Calculated properties

GaSc5InN7 in Cm, no. 8 | PET-OMat-S+D3(BJ) (machine-learned potential) | lowest optical phonon at the zone centre (negative if imaginary) 100.3 cm⁻¹